First-principles data

According to rev-vdW-DF2//r2SCAN+rVV10, the ligand transfer F* + TiCl4 → Cl* + TiFCl3, which hands Cl to a top Al atom (originally bonded to 5 F) on (01-12) surface of α-AlF3 at its pentacoordinate site (1.92 nm² cell) (remark: not checked against measurements; the ligand ends on another atom) has a reaction energy ΔE = E(separated products) − E(separated reactants) of 0.14 eV and an E_des of the gaseous product of 0.32 eV. At the rev-vdW-DF2 on r2SCAN+rVV10 geometries level, the reaction Si-O + NH3 → Si-NH2 + H-O of one molecule with one Si-O bond in phosphosilicate glass (PSG) with P:Si = 1:8 (Si32P4O74 model) (at one 1.61 Å bond picked as typical, with the attacked Si bonded to 4 O, and the leaving O to 2 Si at an angle of 156° to the bond) (remark: the same calculation in r2SCAN+rVV10 missed its lab check on reaction energies; the glass is a bond-switching model; other bonds change too; the attacked bond doesn't fully break) shows an E(product) − E(empty glass) − E(free molecule) of 0.73 eV. According to RPBE//rev-vdW-DF2, the surface reaction CH3C(O)2CHC(CH)O(ads) + O(ads) → CH3C(O)2CC(CH)O(ads) + OH(ads) on Ru(10-15) (remark: not checked against measurements) has a reaction energy E_rxn, non-interacting separate adsorbates of 0.20 eV. According to rev-vdW-DF2 on r2SCAN+rVV10 geometries, the reaction Si-O + HF → Si-F + H-O of one molecule with one Si-O bond in low-density a-SiO2 (at one 1.63 Å bond picked for a low product, with the attacked Si bonded to 4 O, and the leaving O to 2 Si at an angle of 160° to the bond) (remark: the same calculation in r2SCAN+rVV10 missed its lab check on reaction energies; the glass is a bond-switching model) has an E(product) − E(empty glass) − E(free molecule) of -0.69 eV. According to RPBE//rev-vdW-DF2, the surface reaction SiH4(ads) + Cl(ads) → SiH3(ads) + HCl(ads) on Mo(110) (remark: not checked against measurements) has a reaction energy E_rxn, non-interacting separate adsorbates of 1.91 eV. At the r2SCAN+rVV10 level, the reaction Si-N + HBr → Si-Br + H-N of one molecule with one Si-N bond in hydrogenated amorphous silicon carbonitride (SiCN:H) with 39% H (modelled as Si36N22C28H54) (at one 1.76 Å bond picked for a low transition state, with the attacked Si bonded to 1 H, 1 N and 2 C, and the leaving N to 3 Si at angles of 112° and 128° to the bond) (remark: this method missed its lab check on reaction energies; the glass is a bond-switching model) shows an E(product) − E(empty glass) − E(free molecule) of -0.06 eV. According to rev-vdW-DF2, the surface reaction NH(ads) → H(ads) + N(ads) on Cu(111) (remark: not checked against measurements) has a reaction energy E_rxn, non-interacting separate adsorbates of 1.24 eV. At the r2SCAN+rVV10//rev-vdW-DF2 level, CNC(CH3)(O)NC* dissociation to CNC(CH3)NC* + O* at the (111) surface of nickel (remark: not checked against measurements) shows a reaction energy E_rxn, non-interacting separate adsorbates of -1.32 eV. According to rev-vdW-DF2, the dissociation of adsorbed PH3 into adsorbed PH2 and H on the Al/Ni-terminated NiAl(110) surface (remark: not checked against measurements) has a reaction energy E_rxn, non-interacting separate adsorbates of -0.32 eV. According to HSE06-D3(BJ)//r2SCAN+rVV10, the reaction OH* + CF3COOH → O2CCF3* + H2O (surface group's replacement) on hydroxylated bixbyite In2O3(111) surface with a bridging OH density of 3.4 nm⁻² (1.78 nm² cell) (remark: not checked against measurements; the product isn't quite the equation's) has a net reaction energy including product desorption, from separated reactants to separated products of -1.04 eV, an energy change from separated reactants to products still adsorbed on the surface of -1.94 eV and a product desorption energy of 0.90 eV. According to HSE06-D3(BJ)//r2SCAN+rVV10, the reaction CH3* + H* → CH4(g) (recombinative desorption) at the two atoms of one dimer (Si-CH3 and Si-H) on Cl-terminated Si(001)-2×1 (except at the reaction site) (2.36 nm² cell) (remark: not checked against measurements; the reference surface relaxed to a lower form) has a reaction energy to the separated products of 2.12 eV, a reaction energy (to the adsorbed products, before desorption) of 1.88 eV and a gaseous product desorption energy of 0.25 eV. At the rev-vdW-DF2//r2SCAN+rVV10 level, the ligand transfer F* + CCl4 → Cl* + CFCl3, which hands Cl to a top Ga atom (originally bonded to 3 F and 2 O) on (010) surface of fluorinated β-Ga2O3, 11.6 F atoms/nm² (1.37 nm² cell) (remark: not checked against measurements; the ligand ends on another atom; the surface is metastable, as it has a lower form) shows a reaction energy ΔE = E(separated products) − E(separated reactants) of -0.50 eV. At the PBE0-D3(BJ) on r2SCAN+rVV10 geometries level, the reaction C=C + HF → C(F)-CH of one molecule with one C=C bond in a-C:H with 36 at.% H (modeled as C96H54) (at one 1.34 Å bond picked for a low transition state, with the attacked C bonded to 3 C, and the double bond's other C to 1 H and 2 C at angles of 116° and 128° to the bond) (remark: the same calculation in r2SCAN+rVV10 missed its lab check on reaction energies; the glass is a bond-switching model) shows an E(product) − E(empty glass) − E(free molecule) of -0.70 eV. According to ωB97M-V//r2SCAN+rVV10, the reaction BuCCH → C6H10* (in which the surface's Si-N bond parts; BuCCH = 1-hexyne) on amorphous Si3N4 with surface densities of 4.3 NH2 and 4.3 NH per nm² (1.16 nm² cell) (remark: not checked against measurements; its edge-sharing tetrahedra may be unusually reactive; one patch of a glass that a learned potential made; the slab has a lower form) has a ΔE, separated reactants → adsorbed products of -1.61 eV. According to rev-vdW-DF2//r2SCAN+rVV10, the etch step *Nb + *Br → NbBr(g) (the Nb is an adatom, and takes Br from the terrace) on Nb(110) bearing 0.8 terrace Br per nm² (1.23 nm² cell) (remark: not checked against measurements; its electronic state is in doubt) has a surface reaction energy before product desorption of 0.15 eV. According to r2SCAN+rVV10//rev-vdW-DF2, the reaction Rh(cod)(Cp)* → Rh(Cp)* + cod* on Rh(211) (cod: 1,5-cyclooctadiene) (remark: this method puts whole depositions too far uphill; the slab's lower magnetic state isn't used) has a reaction energy E_rxn, non-interacting separate adsorbates of -1.62 eV. At the HSE06-D3(BJ)//r2SCAN+rVV10 level, the reaction O-[C6H11]* + MoO2Cl2 → O-MoO2Cl* + [C6H11]Cl at a full inhibitor layer of 3-hexyne (bound by hexyne + H* → C6H11*; 2.7 per nm²), less one molecule per cell, on model native oxide of Mo: a-MoO3, 4.1 OH nm⁻² (1.46 nm² cell) (remark: not checked against measurements; one patch of a glass that a learned potential made) shows a ΔE, separated reactants → adsorbed products of -0.33 eV and a net reaction energy with reactants and products at infinite separation of 0.13 eV. At the RPBE//rev-vdW-DF2 level, the reaction Ti(NH2)F2* → TiF2* + NH2* on N/Ti-terminated TiN(100) (remark: this method puts whole depositions too far uphill) shows a reaction energy E_rxn, non-interacting separate adsorbates of 0.93 eV. At the r2SCAN+rVV10//rev-vdW-DF2 level, the reaction AlH(CH3CH(CH3)O)* → Al(CH3CH(CH3)O)* + H* on Al-terminated γ-TiAl(110) (remark: this method puts whole depositions too far uphill; the slab's lower magnetic state isn't used) shows a reaction energy E_rxn, non-interacting separate adsorbates of -0.08 eV. According to optB88-vdW//r2SCAN+rVV10, the reaction Hf(MeCp)2Me(OMe) → C14H19HfO* + H* (by C-H scission; Hf(MeCp)2Me(OMe) = methoxo(methyl)bis(methylcyclopentadienyl)hafnium) at a full inhibitor layer of 3-hexyne (bound by hexyne → C6H9* + ½ H2; 3.4 per nm²) on clean W(110) (1.48 nm² cell) (remark: not checked against measurements; a product has no bond to the surface, and might desorb) has a ΔE, separated reactants → adsorbed products of 0.28 eV. At the r2SCAN+rVV10 level, the etch step *TaCl3 + *Cl → TaCl4(g) (the Ta is an adatom, and takes Cl from the terrace) on Ta(110) with 3.3 Cl per nm² on its terrace (1.23 nm² cell) (remark: not checked against measurements; the open-shell product is less sure) shows a reaction energy including product desorption of 5.44 eV and a desorption energy of the gas-phase product from its most stable adsorbed configuration found of 4.99 eV. At the RPBE//rev-vdW-DF2 level, the reaction Al(CH3)2ClF* → Al(CH3)2Cl* + F* on Al/Rh-terminated RhAl(110) (remark: this method puts whole depositions too far uphill) shows a reaction energy E_rxn, non-interacting separate adsorbates of 0.43 eV. According to rev-vdW-DF2, the reaction Ta(HN(CH3)2)(N(CH3)2)(NH)* → Ta(N(CH3)2)(NH)* + HN(CH3)2* on N-terminated ε-TaN(10-11) (remark: this method puts whole depositions too far uphill) has a reaction energy E_rxn, non-interacting separate adsorbates of -0.27 eV. At the optB88-vdW//rev-vdW-DF2 level, the reaction HfNCl* → HfN* + Cl* on Hf/N-terminated HfN(100) (remark: this method puts whole depositions too far uphill; the program warned about an electronic state) shows a reaction energy E_rxn, non-interacting separate adsorbates of 0.36 eV.